Computed values

1. orthorhombic SnRb₂As₂ (Ibam, no. 72): r2SCAN+rVV10 shifted to the HSE06 gap long-wavelength index of refraction 2.54, electronic part of the relative permittivity (εel) 6.47, n at 589 nm 3.10, Δn (long-wavelength limit) 0.341, Δn(589 nm) 0.325, direct absorption onset at α = 1 μm⁻¹ 1.96 eV